Computed values

Q: What does r2SCAN give for a Ga atom (neighbours O at 1.84, 1.86 and 1.91 Å; nearest metal Ga at 3.00 Å; 1.6 Å from the defect) with the most spin in its sphere at an O vacancy (charge +1; the missing O was bonded to 3 Ga; nearest metals Ga at 1.6 Å, Ga at 1.9 Å, Ga at 2.3 Å, Ga at 3.0 Å and Ga at 3.7 Å) in non-crystalline Ga₂O₃ (remark: not checked against measurements; a learned potential made the glass; this method's Ga and In couplings were 30 to 70% too small in two measured radicals; the isotropic part lacks core polarization; this form is never the stable one in HSE06)?
A: The isotropic ⁶⁹Ga hyperfine coupling is 2047 MHz, the principal ⁶⁹Ga hyperfine value (smallest in size) is 1967 MHz, the principal ⁶⁹Ga hyperfine value (middle in size) is 1970 MHz and the principal ⁶⁹Ga hyperfine value (largest in size) is 2202 MHz.

Q: What does LAK on r2SCAN geometries give for a Ga atom (neighbours O at 1.90, 1.90, 1.94, 1.95 and 2.00 Å; nearest metal Ga at 2.98 Å; 4.97 Å from the defect) at an O vacancy (charge +1; the missing O was bonded to 1 Ga and 2 Zn; nearest metals Ga at 1.9 Å, Zn at 2.3 Å, Zn at 2.5 Å, Ga at 3.3 Å and Ga at 3.5 Å) in amorphous GaZnO_x (Ga/Zn = 5/1) (remark: not checked against measurements; a learned potential made the glass; the isotropic part lacks core polarization; this form is never the stable one in HSE06)?
A: The isotropic ⁶⁹Ga hyperfine coupling is 72.7 MHz, the principal ⁶⁹Ga hyperfine value (smallest in size) is 70.1 MHz, the principal ⁶⁹Ga hyperfine value (middle in size) is 70.3 MHz and the principal ⁶⁹Ga hyperfine value (largest in size) is 77.6 MHz.